Relaxed structures from a DFT study of an O vacancy near the interface of HfO2/SiO2 on Si(001)

They can include metastable forms and reference structures, such as a clean host or a free molecule. Learned potentials proposed many of the starting structures, and made any amorphous part.

A periodic cell (H4Hf33O129Si122, charge +2), relaxed in r2SCAN:
288
Lattice="10.8885 0 0 0 10.8885 0 1.0762 -0.3654 37.9438" pbc="T T T"
O 2.836 2.675 0.058
O 8.288 8.067 0.12
Si 3.993 3.82 0.283
Si 1.935 6.983 0.3
Si 9.404 9.249 0.253
Si 4.041 9.306 0.335
Si 1.57 1.693 0.397
Si 7.486 1.766 0.52
Si 7.188 6.916 0.469
Si 9.157 3.549 0.553
Si 0.205 8.114 1.494
Si 2.798 -0.01 1.558
Si 5.649 2.742 1.614
Si 8.432 -0.006 1.693
Si 2.969 5.429 1.679
Si 5.59 8.148 1.676
Si 0.073 2.736 1.814
Si 8.291 5.342 1.774
Si 4.239 1.333 2.928
Si 1.519 4.126 3.045
Si 9.756 6.766 2.967
Si 1.497 9.493 2.958
Si 6.98 9.533 3.004
Si 6.897 4.067 3.126
Si 4.302 6.772 3.079
Si 9.752 1.269 3.159
Si 2.901 2.704 4.335
Si 8.367 8.141 4.33
Si 5.595 -0.003 4.351
Si 8.322 2.679 4.413
Si 0.186 5.468 4.416
Si 2.884 8.161 4.351
Si 5.61 5.439 4.491
Si 0.228 10.808 4.454
Si 9.704 4.07 5.748
Si 4.253 9.518 5.734
Si 1.578 1.346 5.754
Si 6.952 1.335 5.751
Si 4.222 4.053 5.765
Si 1.543 6.823 5.756
Si 7.024 6.811 5.768
Si 9.702 9.474 5.759
Si 2.926 0 7.132
Si 8.338 -0.023 7.086
Si 5.613 2.71 7.107
Si 11.08 2.71 7.103
Si 2.889 5.449 7.106
Si 8.365 5.434 7.134
Si 11.068 8.143 7.133
Si 5.638 8.172 7.108
Si 9.694 1.346 8.449
Si 4.291 1.364 8.498
Si 1.54 4.098 8.468
Si 6.975 4.066 8.471
Si 4.272 6.792 8.465
Si 9.719 6.794 8.512
Si 1.544 9.514 8.473
Si 7.004 9.53 8.48
Si 5.676 0.016 9.847
Si 11.037 -0.03 9.807
Si 8.331 2.698 9.828
Si 2.937 2.773 9.817
Si 5.631 5.436 9.839
Si 2.932 8.169 9.831
Si 11.08 5.435 9.862
Si 8.35 8.169 9.859
Si 1.543 1.37 11.057
Si 9.668 4.077 11.177
Si 1.568 6.817 11.2
Si 6.971 6.808 11.204
Si 4.333 9.529 11.177
Si 7.013 1.353 11.268
Si 4.301 4.098 11.254
Si 9.69 9.533 11.251
Si 2.95 0.08 12.39
Si 11.049 2.654 12.42
Si 5.668 2.728 12.64
Si 2.954 5.514 12.588
Si 8.329 5.462 12.559
Si 5.667 8.182 12.613
Si 11.1 8.178 12.567
Si 8.321 -0.035 12.685
Si 1.52 4.041 13.698
Si 1.653 9.611 13.752
Si 4.271 1.31 13.913
Si 9.777 1.33 13.926
Si 9.723 6.819 13.92
Si 7.005 4.122 14.018
Si 4.241 6.923 14.035
Si 6.991 9.486 14.14
Si 2.627 2.524 15.05
Si 10.932 5.19 15.057
Si 0.558 0.206 15.17
Si 8.729 2.986 15.181
Si 3.273 8.778 15.219
Si 5.085 10.404 15.23
Si 5.852 5.783 15.288
Si 8.235 7.858 15.447
O 1.57 1.41 15.631
O 9.843 4.098 15.7
O 7.063 6.77 15.777
H 0.835 5.82 16.141
O 3.085 3.345 16.391
O 8.182 2.226 16.535
H 5.358 -0.049 16.633
O 11.205 10.285 16.592
O 5.111 5.438 16.711
O 2.496 8.672 16.709
O 8.903 8.122 16.955
Si 1.292 9.39 17.54
Si 2.624 3.414 17.93
O 6.515 3.632 17.947
Si 7.884 2.776 18.013
O 10.041 5.952 18.002
O 1.098 4.004 18.077
Si 5.322 4.707 18.112
Si 9.792 7.545 18.18
O 11.223 8.291 18.259
O 9.256 3.504 18.542
O 2.718 1.936 18.572
O 3.846 4.245 18.642
Si 10.534 4.532 18.613
O 1.974 10.283 18.727
O 7.463 1.582 19.006
O 5.932 5.657 19.299
Si 2.092 0.802 19.504
O 9.017 7.771 19.647
O 0.599 1.343 19.895
O 6.692 10.14 20.005
O 10.772 4.797 20.202
Si 7.558 0.616 20.264
O 9.149 0.309 20.463
Si 6.403 5.252 20.784
O 2.942 0.651 20.888
Si 10.417 1.094 21.039
O 7.856 4.625 21.101
Si 9.211 8.034 21.227
Hf 6.028 8.849 21.291
O 5.325 4.205 21.444
O 6.374 6.706 21.54
O 10.356 9.015 21.63
O 7.11 1.26 21.682
O 3.279 5.829 21.673
Hf 9.759 4.539 21.775
O 10.054 2.478 21.902
O 4.186 8.303 21.969
O 9.353 6.634 22.115
O 1.578 7.782 22.149
O 7.861 8.599 22.071
O 2.894 3.219 22.191
Si 3.937 4.442 22.187
O 11.067 0.348 22.341
Si 3.032 7.248 22.384
O 5.438 10.32 22.598
Hf 3.17 1.101 22.773
Hf 0.714 9.303 23.116
O 11.309 4.881 23.154
Hf 7.592 6.655 23.324
O 2.612 10.038 23.316
Hf 6.616 0.891 23.547
O 1.613 1.901 23.734
O 4.941 1.989 23.653
Hf 10.462 1.634 23.909
O 3.884 4.681 23.852
O 6.481 5.019 23.857
O 8.43 2.063 24.034
O 8.877 4.907 24
Hf 1.901 3.914 24.128
O 3.334 7.268 24.072
O 5.896 7.628 24.102
Hf 4.459 9.229 24.115
O 11.453 7.888 24.657
O 10.683 -0.163 24.766
Hf 10.437 6.069 24.755
O 8.73 7.467 24.818
O 6.231 10.176 24.916
Hf 7.531 3.669 25.023
Hf 5.071 5.96 25.026
O 3.705 0.395 25.14
O 11.037 3.175 25.255
O 1.405 5.545 25.472
O 6.639 1.7 25.615
Hf 4.597 2.183 25.784
O 2.775 3.072 25.876
O 5.62 4.032 26.042
Hf 2.147 7.406 25.959
O 3.723 8.818 26.047
O 6.728 6.246 26.356
O 3.752 6.101 26.522
O 8.635 9.84 26.539
O 9.839 6.025 26.677
Hf 6.8 -0.244 26.769
Hf 8.271 7.614 26.786
Hf 10.529 10.531 26.783
O 8.088 3.803 26.947
O 1.262 9.217 26.866
O 1.548 0.897 26.998
Hf 1.037 2.815 27.04
Hf 3.06 10.5 26.958
O 10.014 1.587 27.053
O 4.826 0.794 27.39
O 6.534 8.808 27.587
Hf 6.467 4.878 27.963
O 1.906 7.036 28.074
O 9.921 8.04 28.083
O 7.388 1.046 28.305
Hf 8.758 2.5 28.308
O 2.263 3.999 28.262
O 10.561 3.925 28.446
Hf 3.329 5.696 28.479
O 4.857 3.514 28.578
O 7.965 6.22 28.556
Hf 9.884 5.992 28.807
O 5.254 6.382 28.796
O 2.75 9.728 28.919
O 10.721 10.489 28.909
Hf 11.695 8.596 28.973
Hf 5.697 1.793 29.351
O 7.308 3.434 29.435
Hf 5.808 8.293 29.429
O 1.026 2.181 29.59
O 3.746 1.363 29.826
O 5.481 10.401 29.778
Hf 2.822 3.117 30.037
Si 10.8 3.497 30.126
O 11.043 7.025 30.16
O 9.665 2.21 30.291
O 3.304 5.137 30.404
O 9.609 4.652 30.495
O 7.375 8.087 30.451
Hf 3.644 10.286 30.578
Hf 11.076 0.475 30.691
O 4.307 8.327 30.83
O 0.912 9.385 30.926
O 1.115 4.026 31.14
O 5.689 2.549 31.24
Hf 8.188 3.442 31.61
O 2.021 0.72 31.655
Si 7.668 8.274 32.032
O 9.835 0.041 32.136
O 3.371 3.196 32.135
O 7.016 4.971 32.05
Hf 11.099 7.966 32.129
O 7.743 1.592 32.211
O 2.135 7.051 32.251
O 9.128 7.664 32.266
Hf 2.544 5.039 32.398
O 7.47 9.829 32.368
Si 4.794 2.52 32.571
O 3.232 9.729 32.735
Si 8.35 0.235 32.808
O 6.368 7.527 32.796
O 4.304 1.001 32.928
Hf 3.911 7.82 32.937
O 9.641 3.425 32.998
O 4.607 5.821 32.953
Si 2.79 0.377 33.07
Si 6.277 5.872 33.139
O 5.39 3.299 33.856
O 11.084 8.736 33.921
O 1.913 0.695 34.334
O 2.098 5.184 34.285
O 8.247 0.235 34.421
O 7.091 5.767 34.526
Si 9.902 3.419 34.609
O 3.241 7.499 34.733
O 11.422 2.803 34.991
O 9.635 4.95 35.098
O 9.117 7.481 35.19
O 3.402 2.546 35.261
O 8.66 2.623 35.294
Si 1.874 1.926 35.434
Si 5.036 2.78 35.408
Si 8.443 6.015 35.444
Si 2.228 6.379 35.403
Si 10.601 8.162 35.371
O 6.128 1.554 35.507
Si 7.759 1.3 35.551
O 11.653 6.978 35.692
O 5.371 3.811 36.607
O 10.7 9.247 36.58
O 2.724 5.811 36.824
O 1.812 1.242 36.887
O 7.882 5.892 36.949
O 8.137 0.743 36.999
H 5.756 9.516 37.061
H 10.694 3.62 37.159
O 4.044 7.797 37.764

A periodic cell (H4Hf33O129Si122, charge +2), relaxed in HSE06:
288
Lattice="10.8885 0 0 0 10.8885 0 1.0762 -0.3654 37.9438" pbc="T T T"
O 2.854 2.683 0.079
O 8.303 8.082 0.154
Si 4.009 3.825 0.297
Si 1.953 7.015 0.334
Si 9.416 9.263 0.276
Si 1.588 1.706 0.418
Si 4.061 9.33 0.371
Si 7.21 6.929 0.502
Si 7.506 1.801 0.555
Si 9.167 3.571 0.6
Si 0.218 8.134 1.521
Si 2.812 0.009 1.587
Si 5.658 2.757 1.64
Si 8.441 0.008 1.708
Si 2.986 5.442 1.691
Si 5.606 8.16 1.699
Si 0.091 2.749 1.834
Si 8.306 5.363 1.815
Si 4.252 1.348 2.952
Si 9.776 6.784 2.993
Si 1.509 9.51 2.98
Si 6.995 9.546 3.022
Si 1.538 4.141 3.058
Si 6.906 4.08 3.15
Si 4.317 6.779 3.095
Si 9.764 1.279 3.171
Si 8.381 8.154 4.347
Si 5.608 0.006 4.364
Si 2.913 2.718 4.35
Si 8.335 2.688 4.422
Si 0.202 5.477 4.43
Si 2.897 8.17 4.36
Si 5.62 5.45 4.511
Si 0.238 10.821 4.47
Si 4.266 9.525 5.742
Si 6.966 1.343 5.758
Si 1.59 1.357 5.764
Si 4.233 4.062 5.779
Si 9.717 4.078 5.755
Si 1.559 6.832 5.764
Si 7.038 6.821 5.779
Si 9.716 9.485 5.772
Si 2.937 0.006 7.135
Si 8.349 -0.015 7.091
Si 0.202 2.717 7.107
Si 5.625 2.715 7.112
Si 8.377 5.439 7.138
Si 2.9 5.457 7.112
Si 11.08 8.149 7.137
Si 5.648 8.179 7.113
Si 4.303 1.367 8.499
Si 9.705 1.352 8.45
Si 1.55 4.104 8.468
Si 6.987 4.071 8.471
Si 4.284 6.798 8.467
Si 9.732 6.798 8.511
Si 1.557 9.518 8.473
Si 7.016 9.535 8.48
Si 5.686 0.017 9.843
Si 11.047 -0.028 9.802
Si 8.34 2.701 9.825
Si 2.946 2.777 9.81
Si 5.64 5.438 9.833
Si 2.943 8.173 9.829
Si 11.091 5.437 9.858
Si 8.36 8.17 9.852
Si 1.553 1.372 11.045
Si 4.31 4.099 11.245
Si 9.677 4.08 11.168
Si 1.579 6.817 11.192
Si 6.981 6.809 11.193
Si 4.347 9.528 11.172
Si 9.699 9.533 11.24
Si 7.022 1.353 11.261
Si 2.963 0.083 12.373
Si 11.055 2.651 12.402
Si 8.337 5.463 12.544
Si 5.674 2.727 12.627
Si 2.964 5.515 12.576
Si 5.678 8.177 12.604
Si 11.107 8.174 12.551
Si 8.328 -0.041 12.67
Si 1.526 4.04 13.675
Si 1.667 9.607 13.722
Si 4.277 1.31 13.898
Si 9.784 1.324 13.904
Si 9.729 6.818 13.904
Si 7.014 4.121 13.994
Si 4.256 6.915 14.024
Si 7.002 9.478 14.124
Si 2.625 2.521 15.029
Si 10.932 5.18 15.032
Si 0.567 0.196 15.135
Si 8.729 2.976 15.158
Si 3.286 8.774 15.186
Si 5.095 10.399 15.201
Si 5.866 5.77 15.28
Si 8.243 7.852 15.438
O 1.571 1.402 15.587
O 9.84 4.09 15.656
O 7.068 6.77 15.75
H 0.827 5.801 16.124
O 3.06 3.343 16.372
O 8.179 2.218 16.506
O 11.218 10.269 16.549
H 5.368 -0.062 16.605
O 5.149 5.401 16.703
O 2.508 8.666 16.668
O 8.91 8.107 16.942
Si 1.304 9.378 17.5
Si 2.606 3.408 17.912
O 6.49 3.556 17.946
Si 7.884 2.741 17.995
O 10.052 5.947 17.997
O 1.088 4.006 18.07
Si 5.327 4.66 18.105
Si 9.807 7.538 18.167
O 11.239 8.28 18.214
O 2.686 1.929 18.544
O 9.24 3.505 18.502
O 3.838 4.226 18.614
Si 10.521 4.522 18.61
O 1.982 10.273 18.681
O 7.516 1.529 18.984
O 5.943 5.591 19.297
Si 2.078 0.784 19.471
O 9.056 7.775 19.637
O 0.578 1.293 19.87
O 6.687 10.114 19.999
O 10.738 4.759 20.199
Si 7.559 0.583 20.262
O 9.143 0.268 20.498
O 2.937 0.634 20.843
Si 6.383 5.211 20.799
Si 10.422 1.056 21.041
O 7.83 4.588 21.134
Si 9.221 8.01 21.224
Hf 6.017 8.813 21.279
O 5.287 4.184 21.453
O 6.356 6.677 21.523
O 7.089 1.24 21.662
O 3.261 5.81 21.693
O 10.348 8.986 21.677
Hf 9.743 4.504 21.787
O 10.059 2.44 21.898
O 4.178 8.281 21.963
O 7.855 8.553 22.04
O 9.352 6.602 22.095
O 2.852 3.198 22.183
Si 3.896 4.411 22.193
O 1.579 7.763 22.174
O 11.11 0.327 22.329
Si 3.032 7.233 22.398
O 5.473 10.265 22.606
Hf 3.132 1.088 22.728
Hf 0.725 9.288 23.138
O 11.281 4.828 23.179
Hf 7.587 6.648 23.308
O 2.63 10.027 23.316
Hf 6.601 0.87 23.533
O 4.897 1.939 23.604
O 1.611 1.871 23.747
O 6.48 5.023 23.847
Hf 10.46 1.608 23.907
O 3.854 4.629 23.859
O 8.421 2.038 24.022
O 8.865 4.901 23.994
O 3.347 7.237 24.082
O 5.892 7.618 24.081
Hf 4.477 9.221 24.134
Hf 1.864 3.872 24.184
Hf 10.428 6.075 24.741
O 11.476 7.876 24.684
O 10.64 -0.195 24.753
O 8.723 7.465 24.797
O 6.241 10.179 24.944
Hf 7.529 3.647 25.015
Hf 5.045 5.943 24.988
O 3.734 0.362 25.158
O 11.014 3.086 25.288
O 1.376 5.518 25.485
O 6.604 1.706 25.57
Hf 4.564 2.201 25.721
O 2.74 3.042 25.921
O 5.622 4.043 25.962
Hf 2.159 7.352 26.007
O 3.706 8.797 26.055
O 6.698 6.302 26.349
O 3.763 6.048 26.533
O 9.794 6.055 26.64
O 8.652 9.792 26.56
Hf 6.866 -0.212 26.788
Hf 8.313 7.6 26.785
Hf 10.557 10.5 26.783
O 1.483 0.811 26.883
O 1.269 9.151 26.911
Hf 3.047 10.493 26.936
O 8.015 3.761 26.968
Hf 0.971 2.752 27.145
O 9.962 1.524 27.154
O 4.773 0.893 27.399
O 6.537 8.856 27.621
Hf 6.479 4.958 27.871
O 1.937 6.938 28.114
O 9.965 7.948 28.119
O 7.368 1.138 28.285
O 2.255 3.846 28.336
O 10.429 3.988 28.262
Hf 8.901 2.638 28.385
O 4.94 3.644 28.459
Hf 3.364 5.527 28.494
O 8.001 6.173 28.553
Hf 9.928 5.921 28.824
O 5.215 6.402 28.845
O 2.753 9.758 28.925
O 10.647 10.375 28.901
Hf 0.832 8.536 28.983
Hf 5.619 1.872 29.187
O 0.983 1.892 29.371
Hf 5.758 8.324 29.416
O 7.292 3.408 29.491
O 5.43 10.447 29.72
O 3.75 1.483 29.899
Hf 2.439 2.981 30.165
O 11.061 6.992 30.225
O 3.103 5.049 30.425
O 7.309 8.099 30.466
Hf 11.006 0.474 30.604
O 9.696 2.368 30.602
Hf 3.639 10.364 30.556
O 9.406 4.806 30.741
O 4.321 8.428 30.907
O 0.91 9.415 30.924
O 5.713 2.589 31.255
Si 10.348 3.692 31.42
Hf 7.67 3.385 31.483
O 1.034 3.925 31.495
O 1.934 0.871 31.634
Si 7.629 8.353 32.023
O 9.775 0.05 32.118
O 6.901 5.044 32.122
Hf 11.079 8.013 32.122
O 3.366 3.213 32.175
O 2.146 7.091 32.289
O 9.1 7.79 32.275
O 7.392 9.909 32.336
O 7.711 1.661 32.431
Hf 2.685 5.105 32.478
Si 4.76 2.51 32.567
O 3.079 9.799 32.709
Si 8.334 0.243 32.847
O 4.261 0.988 32.865
O 9.789 3.479 32.945
O 6.362 7.618 32.856
Si 2.705 0.454 33.028
O 4.59 5.923 33.022
Hf 3.849 7.951 32.969
Si 6.252 5.995 33.214
O 5.386 3.271 33.85
O 11.098 8.725 33.948
O 1.882 0.764 34.326
O 2.121 5.23 34.34
O 8.267 0.148 34.466
Si 9.965 3.443 34.628
O 7.074 5.835 34.582
O 3.219 7.578 34.776
O 11.464 2.863 35.019
O 8.716 2.58 35.144
O 9.603 4.956 35.054
O 9.132 7.494 35.222
O 3.441 2.53 35.28
Si 5.073 2.765 35.413
Si 2.236 6.432 35.442
Si 10.616 8.178 35.398
Si 7.804 1.283 35.53
O 6.179 1.555 35.492
Si 1.907 1.951 35.459
Si 8.446 6.046 35.473
O 11.649 6.989 35.749
O 5.403 3.789 36.615
O 10.708 9.262 36.606
O 1.831 1.264 36.903
O 2.746 5.859 36.855
O 8.198 0.835 37.003
O 7.929 5.884 36.983
H 5.775 9.541 37.097
H 10.66 3.63 37.185
O 4.061 7.828 37.806

A periodic cell (H4Hf33O129Si122, charge +1, net moment 1 μB), relaxed in HSE06:
288
Lattice="10.8885 0 0 0 10.8885 0 1.0762 -0.3654 37.9438" pbc="T T T"
O 2.849 2.705 0.108
O 8.304 8.107 0.185
Si 4.005 3.848 0.297
Si 1.969 7.028 0.335
Si 9.428 9.28 0.261
Si 1.577 1.727 0.402
Si 4.073 9.355 0.382
Si 7.5 1.817 0.533
Si 7.223 6.938 0.499
Si 9.168 3.586 0.591
Si 0.224 8.147 1.513
Si 2.809 0.032 1.583
Si 5.659 2.774 1.634
Si 8.443 0.026 1.691
Si 2.99 5.457 1.703
Si 5.615 8.169 1.7
Si 0.086 2.761 1.831
Si 8.313 5.374 1.818
Si 4.254 1.364 2.948
Si 9.784 6.798 2.99
Si 1.512 9.522 2.975
Si 7.004 9.56 3.014
Si 6.909 4.09 3.148
Si 1.537 4.15 3.058
Si 4.323 6.793 3.099
Si 9.76 1.29 3.165
Si 2.914 2.729 4.349
Si 8.386 8.166 4.343
Si 5.61 0.016 4.358
Si 8.334 2.697 4.422
Si 0.203 5.487 4.43
Si 2.899 8.183 4.36
Si 5.624 5.46 4.512
Si 0.237 10.831 4.464
Si 4.268 9.536 5.74
Si 1.589 1.365 5.761
Si 6.965 1.351 5.758
Si 4.234 4.072 5.779
Si 9.717 4.087 5.755
Si 1.561 6.841 5.764
Si 7.042 6.832 5.777
Si 9.718 9.494 5.771
Si 2.936 0.014 7.134
Si 8.349 -0.008 7.091
Si 0.202 2.724 7.106
Si 5.624 2.722 7.112
Si 8.377 5.447 7.139
Si 2.9 5.466 7.113
Si 5.649 8.187 7.112
Si 11.081 8.156 7.137
Si 4.301 1.374 8.499
Si 9.704 1.358 8.451
Si 1.55 4.11 8.468
Si 6.986 4.077 8.472
Si 4.285 6.804 8.468
Si 9.733 6.804 8.512
Si 1.557 9.525 8.474
Si 7.016 9.541 8.48
Si 5.684 0.021 9.844
Si 11.045 -0.024 9.802
Si 8.338 2.705 9.826
Si 2.944 2.781 9.812
Si 5.639 5.442 9.835
Si 2.942 8.178 9.83
Si 11.089 5.441 9.86
Si 8.358 8.173 9.854
Si 1.551 1.376 11.047
Si 4.308 4.103 11.247
Si 9.675 4.082 11.171
Si 1.578 6.819 11.193
Si 6.98 6.811 11.197
Si 4.345 9.532 11.174
Si 9.698 9.535 11.241
Si 7.019 1.356 11.262
Si 2.959 0.085 12.375
Si 11.053 2.653 12.407
Si 5.671 2.729 12.63
Si 2.961 5.516 12.58
Si 8.332 5.461 12.551
Si 5.675 8.178 12.607
Si 11.103 8.174 12.553
Si 8.325 -0.041 12.671
Si 1.524 4.04 13.681
Si 1.665 9.606 13.722
Si 4.273 1.311 13.901
Si 9.78 1.323 13.906
Si 9.726 6.816 13.907
Si 7.009 4.118 14.004
Si 4.253 6.916 14.027
Si 7 9.477 14.128
Si 2.621 2.52 15.037
Si 10.927 5.177 15.038
Si 0.561 0.19 15.138
Si 8.722 2.967 15.167
Si 3.282 8.776 15.19
Si 5.093 10.399 15.203
Si 5.858 5.768 15.289
Si 8.242 7.848 15.444
O 1.565 1.398 15.581
O 9.834 4.085 15.651
O 7.062 6.769 15.747
H 0.821 5.798 16.13
O 3.05 3.333 16.382
O 8.18 2.201 16.512
O 11.214 10.263 16.549
H 5.366 -0.061 16.605
O 5.138 5.403 16.708
O 2.504 8.666 16.667
O 8.911 8.097 16.942
Si 1.3 9.376 17.508
Si 2.597 3.398 17.926
O 6.483 3.549 17.915
Si 7.874 2.731 18.002
O 10.05 5.938 18
O 1.079 4 18.073
Si 5.323 4.652 18.11
Si 9.803 7.528 18.177
O 11.237 8.27 18.209
O 9.232 3.498 18.493
O 2.676 1.92 18.555
O 3.834 4.218 18.614
Si 10.513 4.513 18.627
O 1.979 10.271 18.681
O 7.49 1.53 18.994
O 5.947 5.574 19.295
Si 2.075 0.775 19.494
O 9.048 7.772 19.633
O 0.574 1.278 19.885
O 6.673 10.105 20.002
O 10.728 4.744 20.209
Si 7.548 0.571 20.271
O 9.138 0.261 20.476
Si 6.384 5.202 20.805
O 2.939 0.617 20.855
Si 10.409 1.041 21.052
O 7.827 4.563 21.117
Si 9.216 8.001 21.226
Hf 6.01 8.813 21.304
O 5.281 4.179 21.448
O 6.368 6.673 21.514
O 7.093 1.221 21.675
O 3.255 5.795 21.688
O 10.358 8.966 21.66
Hf 9.731 4.484 21.808
O 10.047 2.425 21.901
O 4.166 8.267 21.923
O 7.86 8.556 22.044
O 9.339 6.588 22.082
O 2.858 3.176 22.182
Si 3.89 4.399 22.196
O 1.573 7.745 22.176
O 11.08 0.304 22.339
Si 3.03 7.223 22.392
O 5.446 10.271 22.614
Hf 3.146 1.069 22.751
Hf 0.718 9.269 23.148
O 11.279 4.806 23.176
Hf 7.588 6.645 23.319
O 2.621 10.006 23.316
Hf 6.599 0.86 23.556
O 4.9 1.937 23.615
O 1.608 1.846 23.738
O 6.481 5.017 23.834
Hf 10.456 1.581 23.929
O 3.846 4.622 23.856
O 8.419 2.025 24.028
O 8.864 4.889 23.979
O 3.355 7.235 24.07
O 5.89 7.621 24.061
Hf 1.861 3.85 24.192
Hf 4.467 9.22 24.154
Hf 10.431 6.061 24.742
O 11.476 7.859 24.686
O 10.642 -0.22 24.763
O 8.731 7.461 24.79
O 6.244 10.169 24.946
Hf 7.528 3.638 25.025
Hf 5.045 5.936 24.979
O 3.742 0.339 25.15
O 11.015 3.061 25.291
O 1.38 5.502 25.476
O 6.604 1.694 25.577
Hf 4.561 2.19 25.741
O 2.737 3.019 25.914
O 5.62 4.029 25.943
Hf 2.166 7.331 26.018
O 3.715 8.78 26.061
O 6.703 6.28 26.32
O 3.768 6.03 26.518
O 9.787 6.023 26.623
O 8.644 9.789 26.554
Hf 6.86 -0.226 26.805
Hf 8.309 7.595 26.785
Hf 10.554 10.466 26.81
O 1.481 0.783 26.874
O 1.282 9.132 26.91
O 8.015 3.744 26.968
Hf 3.04 10.468 26.954
O 9.958 1.496 27.167
Hf 0.963 2.718 27.167
O 4.76 0.886 27.4
O 6.545 8.828 27.602
Hf 6.476 4.942 27.86
O 1.954 6.918 28.095
O 9.965 7.937 28.082
O 10.429 3.958 28.247
O 7.36 1.128 28.287
O 2.255 3.803 28.33
Hf 8.898 2.606 28.412
O 4.919 3.628 28.424
Hf 3.365 5.49 28.498
O 7.987 6.181 28.525
Hf 9.92 5.894 28.797
O 5.219 6.374 28.837
O 2.764 9.732 28.927
O 10.647 10.339 28.907
Hf 0.836 8.505 29
Hf 5.605 1.868 29.196
O 0.989 1.837 29.377
Hf 5.786 8.295 29.419
O 7.255 3.408 29.465
O 5.452 10.447 29.688
O 3.761 1.466 29.922
Hf 2.43 2.957 30.18
O 11.073 6.929 30.158
O 3.023 5.06 30.404
O 9.636 2.349 30.548
O 7.343 8.082 30.458
Hf 11.041 0.402 30.637
Hf 3.671 10.331 30.562
O 9.359 4.786 30.683
O 4.398 8.431 30.901
O 0.898 9.339 30.933
O 5.639 2.716 31.253
Si 10.283 3.663 31.372
O 0.969 3.804 31.434
Hf 7.611 3.412 31.469
O 1.968 0.825 31.638
Si 7.669 8.353 32.014
O 6.948 5.091 32.14
O 9.796 0.149 32.159
O 3.269 3.314 32.2
O 2.305 7.218 32.231
Hf 11.107 7.82 32.154
O 9.118 7.763 32.283
O 7.446 9.921 32.28
O 7.646 1.673 32.394
Hf 2.357 5.204 32.413
Si 4.682 2.659 32.575
O 3.24 9.844 32.714
Si 8.323 0.282 32.824
O 4.269 1.121 32.907
O 9.741 3.47 32.911
O 6.423 7.655 32.884
Si 2.769 0.468 33.033
Hf 3.962 7.934 33.009
O 4.641 5.977 33.077
Si 6.269 6.023 33.237
O 5.366 3.372 33.861
O 11.147 8.658 33.944
O 1.918 0.761 34.327
O 8.215 0.178 34.445
O 2.165 5.279 34.356
Si 9.962 3.449 34.585
O 7.104 5.852 34.605
O 3.243 7.639 34.816
O 11.46 2.863 34.983
O 9.628 4.955 35.049
O 8.719 2.596 35.137
O 3.433 2.572 35.305
O 9.172 7.492 35.258
Si 1.91 1.966 35.433
Si 5.06 2.831 35.399
Si 10.665 8.162 35.399
Si 7.781 1.317 35.509
O 6.164 1.62 35.489
Si 8.478 6.047 35.471
Si 2.285 6.469 35.452
O 11.7 7.005 35.842
O 5.391 3.827 36.633
O 10.717 9.274 36.601
O 1.821 1.297 36.895
O 2.804 5.869 36.864
O 8.174 0.861 36.988
O 7.971 5.875 36.992
H 5.791 9.565 37.112
H 10.679 3.651 37.185
O 4.073 7.853 37.838
